First-principles data

Formula  Symmetry  Functional  Result
IrCdBiO6  P-31c, no. 163  r2SCAN meta-GGA  shortest Ir–O bond length 1.93 Å; shortest Bi–O bond length 2.18 Å; shortest Cd–O bond length 2.32 Å
RuSr3N3  P63/m, no. 176  r2SCAN meta-GGA  incompressibility 65 GPa
PdMg7  R-3m, no. 166  r2SCAN meta-GGA  bare intraband plasma frequency ħω_p 6.34 eV; lowest of the three principal unscreened plasma energies 5.93 eV; lowest-energy plasmon 11.32 eV; −Re(ε)/Im(ε) at a wavelength of 633 nm 1.5; solar-weighted absorptance of an optically thick sample 20 %; daylight transmittance of a 10 nm film 20 %
Sc4Rh2PtIn  R-3m  r2SCAN meta-GGA  bare intraband plasma frequency ħω_p 4.76 eV; lowest-energy plasmon 12.52 eV; −Re(ε)/Im(ε) at a wavelength of 633 nm 0.34; solar-weighted absorptance of an optically thick sample 41 %; daylight transmittance of a 10 nm film 51 %; width of the energy range where the principal components of Re ε differ in sign 0.00 eV
Fr3TeF8  I-42m  HSE06 hybrid DFT  largest absolute integrated magnetization in any Te atomic sphere 0.18 μ_B
FePtAl2  Fm-3m  r2SCAN meta-GGA  shortest Fe–Al bond length 2.58 Å; shortest Pt–Al bond length 2.58 Å
AuV12Ge3  Pmmm, no. 47  r2SCAN meta-GGA  Bader partial charge averaged over V sites 0.52 e; Bader partial charge averaged over Au sites -2.06 e; Bader partial charge averaged over Ge sites -1.41 e
KCmSiSe4  P21, no. 4  r²SCAN+rVV10  Bader volume averaged over K sites 22.0 Å³; mean atomic basin volume of curium from Bader analysis 20.6 Å³; Bader volume averaged over Si sites 7.7 Å³; Bader volume averaged over Se sites 36.3 Å³
AuPtPd2  R-3m, no. 166  r2SCAN meta-GGA  Re(ε) at 633 nm -15; imaginary permittivity ε″ at 633 nm 20
C10H18O6Zn  P21/c, no. 14  r²SCAN+rVV10  Bader partial charge averaged over Zn sites 1.46 e; Bader partial charge averaged over H sites 0.17 e; Bader partial charge averaged over C sites 0.29 e; Bader partial charge averaged over O sites -1.25 e
HgCuTl2Br6  C2/m, no. 12  r²SCAN+rVV10  magnetic moment per atom 0.00 μB per atom
Ga2Pd9Sr  I41/amd, no. 141  r2SCAN meta-GGA  volume-normalized absorption cross section of a small nanosphere in water (400–700 nm) 17 μm²/μm³; volume-normalized absorption cross section of a small nanosphere in water (700–1350 nm) 6.4 μm²/μm³